gaseous Se(vinyl)Cl, name: chloro(vinyl)selenium by CCSD(T)//ωB97X-D3(BJ) (remark: not checked against measurements) -> vertical IE 8.72 eV, adiabatic IE 8.65 eV, vertical electron affinity 0.23 eV, adiabatic EA 1.60 eV, E(neutral) − E(anion) at the anion's equilibrium geometry 2.91 eV
gaseous HfCp(NMe2)3, name: (cyclopentadienyl)tris(dimethylamido)hafnium by ωB97M-V//ωB97X-D3(BJ) (remark: not checked against measurements) -> vertical IE 7.19 eV, adiabatic IE 6.76 eV
gaseous InH, name: indium monohydride by PBE0-D3(BJ)//ωB97X-D3(BJ) (remark: not checked against measurements) -> vertical IE 7.94 eV, adiabatic IE 7.92 eV, vertical electron affinity 0.35 eV, adiabatic EA 0.37 eV, E(neutral) − E(anion) at the anion's equilibrium geometry 0.36 eV
gaseous AsN, name: arsenic mononitride by ωB97M-V//ωB97X-D3(BJ) -> vertical IE 11.23 eV, adiabatic IE 11.14 eV
gaseous Si(NMe2), name: (dimethylamido)silicon by B2GP-PLYP-D3(BJ)//ωB97X-D3(BJ) (remark: not checked against measurements) -> vertical IE 6.43 eV, adiabatic IE 6.35 eV
gaseous BMeCl, name: chloro(methyl)boron by r²SCAN-D4//ωB97X-D3(BJ) (remark: not checked against measurements) -> vertical IE 8.15 eV, vertical electron affinity 0.00 eV, adiabatic EA 0.37 eV, E(neutral) − E(anion) at the anion's equilibrium geometry 0.89 eV
gaseous MoOBr4, name: tetrabromooxomolybdenum by B2GP-PLYP-D3(BJ)//ωB97X-D3(BJ) (remark: not checked against measurements) -> vertical IE 9.80 eV, adiabatic ionisation energy to the rearranged cation 9.09 eV, vertical electron affinity 3.96 eV, adiabatic EA 4.20 eV, E(neutral) − E(anion) at the anion's equilibrium geometry 4.22 eV
gaseous MgH(iPr), name: hydrido(isopropyl)magnesium by r²SCAN-D4//ωB97X-D3(BJ) (remark: not checked against measurements) -> vertical IE 7.85 eV, adiabatic IE 7.26 eV, adiabatic EA 0.35 eV, E(neutral) − E(anion) at the anion's equilibrium geometry 0.75 eV
gaseous InH3(OMe2), name: (dimethyl ether)trihydridoindium by PBE0-D3(BJ)//ωB97X-D3(BJ) (remark: not checked against measurements) -> vertical IE 9.49 eV, adiabatic electron affinity for forming the anion as weakly bound fragments 0.25 eV, vertical photodetachment energy of the anion (loosely associated fragments) 1.37 eV
gaseous ZnBrI, name: bromoiodozinc by CCSD(T)//ωB97X-D3(BJ) -> vertical IE 9.99 eV
gaseous CH2FCH2F, name: 1,2-difluoroethane by CCSD(T)//ωB97X-D3(BJ) -> vertical IE 12.69 eV, adiabatic IE 11.45 eV
gaseous RhCl(PF3)2, name: chlorobis(trifluorophosphine)rhodium by ωB97M-V//ωB97X-D3(BJ) (remark: not checked against measurements) -> vertical IE 9.34 eV, adiabatic IE 8.87 eV, vertical electron affinity 1.80 eV, adiabatic EA 2.61 eV, E(neutral) − E(anion) at the anion's equilibrium geometry 3.33 eV
gaseous AlMe2(iPr), name: isopropyldimethylaluminium by ωB97M-V//ωB97X-D3(BJ) -> vertical IE 8.85 eV, adiabatic IE 7.90 eV
gaseous PbO2, name: lead dioxide by B2GP-PLYP-D3(BJ)//ωB97X-D3(BJ) (remark: not checked against measurements) -> vertical IE 11.06 eV, adiabatic ionisation energy to the rearranged cation 7.55 eV, vertical electron affinity 1.08 eV, adiabatic EA 2.17 eV, E(neutral) − E(anion) at the anion's equilibrium geometry 3.19 eV
gaseous HfCpBr, name: bromo(cyclopentadienyl)hafnium by CCSD(T)//ωB97X-D3(BJ) (remark: not checked against measurements; a ground state's spin is unsure) -> vertical IE 6.69 eV, adiabatic IE 6.52 eV, vertical electron affinity 0.79 eV, adiabatic EA 0.84 eV
gaseous NbO(NH2)2, name: diamidooxoniobium by r²SCAN-D4//ωB97X-D3(BJ) (remark: not checked against measurements) -> vertical IE 7.24 eV, adiabatic IE 6.95 eV, vertical electron affinity 0.35 eV, adiabatic EA 0.45 eV, E(neutral) − E(anion) at the anion's equilibrium geometry 0.44 eV
gaseous GeCl2Br2, name: dibromodichlorogermane by PBE0-D3(BJ)//ωB97X-D3(BJ) -> vertical IE 10.71 eV
gaseous Al(OH)2, name: dihydroxoaluminium by ωB97M-V//ωB97X-D3(BJ) (remark: not checked against measurements) -> vertical IE 8.10 eV, vertical electron affinity 1.21 eV, adiabatic EA 1.50 eV, E(neutral) − E(anion) at the anion's equilibrium geometry 1.85 eV
gaseous Zr(vinyl)Cl3, name: trichloro(vinyl)zirconium by CCSD(T)//ωB97X-D3(BJ) (remark: not checked against measurements) -> vertical IE 10.53 eV, adiabatic IE 9.48 eV, vertical electron affinity 0.65 eV, adiabatic EA 1.31 eV, E(neutral) − E(anion) at the anion's equilibrium geometry 1.69 eV
gaseous InMe2(NC4H8), name: dimethyl(pyrrolidino)indium by r²SCAN-D4//ωB97X-D3(BJ) (remark: not checked against measurements) -> vertical IE 7.21 eV, adiabatic IE 6.50 eV, adiabatic EA 0.48 eV, E(neutral) − E(anion) at the anion's equilibrium geometry 1.12 eV
gaseous TeOCl2, name: dichlorooxotellurium by PBE0-D3(BJ)//ωB97X-D3(BJ) (remark: not checked against measurements) -> vertical IE 10.51 eV, adiabatic IE 10.17 eV, vertical electron affinity 1.02 eV, E(neutral) − E(anion) at the anion's equilibrium geometry 4.10 eV
gaseous Ta(NtBu)H, name: (tert-butylimido)hydridotantalum by PBE0-D3(BJ)//ωB97X-D3(BJ) (remark: not checked against measurements; a ground state's spin is unsure; lacks the spin-orbit correction) -> vertical IE 6.58 eV, adiabatic IE 6.48 eV, vertical electron affinity 0.81 eV, adiabatic EA 0.87 eV
gaseous Ge(OMe)2, name: dimethoxogermanium by CCSD(T)//ωB97X-D3(BJ) (remark: not checked against measurements) -> vertical IE 9.80 eV, adiabatic ionisation energy to the rearranged cation 9.01 eV, adiabatic EA 0.21 eV, E(neutral) − E(anion) at the anion's equilibrium geometry 0.78 eV
gaseous SiFBr, name: bromofluorosilylene by B2GP-PLYP-D3(BJ)//ωB97X-D3(BJ) -> vertical IE 10.13 eV, adiabatic IE 9.75 eV
gaseous GaH(NMe2)2, name: bis(dimethylamido)hydridogallium by r²SCAN-D4//ωB97X-D3(BJ) (remark: this method's mean absolute error is over its lab check's limit) -> vertical IE 7.14 eV
gaseous AsH2(NHMe), name: (methylamino)arsine by r²SCAN-D4//ωB97X-D3(BJ) (remark: not checked against measurements) -> vertical IE 8.92 eV, adiabatic IE 7.99 eV
gaseous BH2(PH3), name: dihydrido(phosphine)boron by B2GP-PLYP-D3(BJ)//ωB97X-D3(BJ) (remark: not checked against measurements) -> vertical IE 6.83 eV, adiabatic IE 6.57 eV, AEA (anion rearranges) 2.81 eV, VDE (rearranged anion) 3.25 eV
gaseous BMe(NEt2), name: (diethylamido)(methyl)boron by CCSD(T)//ωB97X-D3(BJ) (remark: not checked against measurements) -> vertical IE 6.82 eV, adiabatic IE 5.45 eV
gaseous ReOF3, name: trifluorooxorhenium by PBE0-D3(BJ)//ωB97X-D3(BJ) (remark: not checked against measurements) -> vertical IE 10.40 eV, adiabatic IE 9.64 eV, vertical electron affinity 1.95 eV, adiabatic EA 2.81 eV, E(neutral) − E(anion) at the anion's equilibrium geometry 3.47 eV
gaseous RhClBr2, name: dibromochlororhodium by ωB97M-V//ωB97X-D3(BJ) (remark: not checked against measurements; a ground state's spin is unsure) -> vertical IE 9.81 eV, vertical electron affinity 3.10 eV, adiabatic EA 4.21 eV
gaseous CHBr3, name: tribromomethane by ωB97M-V//ωB97X-D3(BJ) -> vertical IE 10.39 eV
gaseous GaH3(AsH3), name: (arsine)trihydridogallium by PBE0-D3(BJ)//ωB97X-D3(BJ) (remark: not checked against measurements) -> vertical IE 10.07 eV, adiabatic IE 9.02 eV, adiabatic electron affinity for forming the anion as weakly bound fragments 0.57 eV, vertical photodetachment energy of the anion (loosely associated fragments) 2.55 eV